First-principles data

TaTlF6 (Ia-3)
functional: HSE06
theoretical band gap: 6.19 eV

SrTa2O6 (P-31m)
functional: HSE06
theoretical band gap: 6.10 eV
measured: SrTa2O6 (phase not stated): band gap = 4.4 eV (powder)

Zn3Pt (Pm-3m)
functional: r2SCAN
theoretical band gap: 0.00 eV

Ac4O9 (R3c), spin-unpolarized
functional: HSE06
theoretical band gap: 4.62 eV